{"compound": "NH₃-promoted aqueous-phase hydrolysis of the Si-N linkage in the Si(CH₂SiH₃)(OH)₂-NHSiH₃ cluster representing SiCN", "system": "3 further explicit waters, etchant at 1 mol/L, associative path", "method": "ωB97M-V/SMD//B3LYP-D4", "remark": "this method missed its lab check; the change with temperature is unreliable; ωB97M-V's Si-N barriers are far below those from measured etch rates", "activation free energy at 80 °C (largest rise from the reactants or any earlier minimum) [kJ mol⁻¹]": 88.7, "base-10 logarithm of the per-bond Eyring rate in s⁻¹ at 80 °C and an etchant concentration of 1 mol L⁻¹": -0.3}
{"compound": "reaction in water of the OH⁻ anion with the silicon nitride model compound SiF₃-NHSiH₃ to break the Si–N bond", "system": "4 further explicit waters, etchant at 1 mol/L, associative path", "method": "ωB97M-V/SMD//B3LYP-D4", "remark": "this method missed its lab check; the change with temperature is unreliable; ωB97M-V's Si-N barriers are far below those from measured etch rates", "activation free energy at 80 °C (largest rise from the reactants or any earlier minimum) [kJ mol⁻¹]": 60.3, "base-10 logarithm of the per-bond Eyring rate in s⁻¹ at 80 °C and an etchant concentration of 1 mol L⁻¹": 3.9}
{"compound": "rupture of the Si–N linkage of Si(CH₃)(NH₂)₂-NHSiH₃ (a molecular model of SiCN) on attack by HF together with H₃PO₄ in water", "system": "3 further explicit waters, etchant at 1 mol/L, its parts already together, associative path", "method": "ωB97M-V/SMD//B3LYP-D4", "remark": "this method missed its lab check; the change with temperature is unreliable; probably overstates the barrier, as another protonated group would leave first; another of the molecules may react from a side branch more easily; ωB97M-V's Si-N barriers are far below those from measured etch rates", "activation free energy at 80 °C (largest rise from the reactants or any earlier minimum) [kJ mol⁻¹]": 43.3, "log10 k (Eyring, per bond, k in s⁻¹, 80 °C, 1 M preassociated etchant)": 6.5, "activation free energy at 160 °C (largest rise from the reactants or any earlier minimum) [kJ mol⁻¹]": 44.0, "log10 k (Eyring, per bond, k in s⁻¹, 160 °C, 1 M preassociated etchant)": 7.7}
{"compound": "reaction of F⁻ and NH₄⁺ with Ge(GeH₃)₂(OH)-GeH₃ in water breaking the Ge-Ge bond (cluster model of Ge)", "system": "3 further explicit waters, etchant at 1 mol/L, its parts already together, direct path with no adduct", "method": "ωB97M-V/SMD//B3LYP-D4", "remark": "this method missed its lab check; the change with temperature is unreliable; ωB97M-V's barriers for Ge and SiGe are far above those from measured etch rates", "activation free energy at 80 °C (largest rise from the reactants or any earlier minimum) [kJ mol⁻¹]": 141.5, "log10 k (Eyring, per bond, k in s⁻¹, 80 °C, 1 M preassociated etchant)": -8.1}